{"formula": "(110) surface of silicon with every outermost atom terminated by a single hydrogen atom", "case": "etch step (*Si)(*SiH)2SiF + HCl(g) → (*Si)(*SiH)SiClF + *SiH2 (HCl breaking the Si-Si chain bond), in-plane cell area of 1.25 nm²", "xc": "transition-state theory on RPBE//r2SCAN+rVV10", "remark": "r2SCAN+rVV10 missed its lab check on barriers", "log10 of the reaction rate per free site in s⁻¹ from the gas phase at 1 Torr and 25 °C": -28.1, "log10 of the reaction rate per free site in s⁻¹ from the gas phase at 1 Torr and 250 °C": -14.8, "log10 of the reaction rate per free site in s⁻¹ from the gas phase at 1 Torr and 600 °C": -7.5}
{"formula": "(0001) surface of cobalt carrying 7.1 Cl per nm² on the terrace", "case": "etch step *CoCl + *Cl → CoCl2(g) (the Co is an adatom, and takes Cl from the terrace), cell area 0.84 nm²", "xc": "r2SCAN+rVV10", "remark": "not checked against measurements; the product is barely a minimum", "reaction energy to the adsorbed products, before desorption [eV]": 0.05}